First-principles data

1. amorphous In2O3, reaction In-O + H2 → In-H + H-O of one molecule with one In-O bond, at one 2.24 Å bond picked as typical, with the attacked In bonded to 6 O, and the leaving O to 4 In at angles of 97°, 99° and 111° to the bond, at the transition state: r2SCAN+rVV10 (remark: a learned potential made the glass; reducing the cations instead may be far more favourable) q$_{Bader}$(attacked In) 1.89 e, atoms-in-molecules (AIM) net charge of the leaving oxygen -1.26 e, q$_{Bader}$(attacking H of the molecule) -0.18 e, Bader charge on the transferred H atom 0.17 e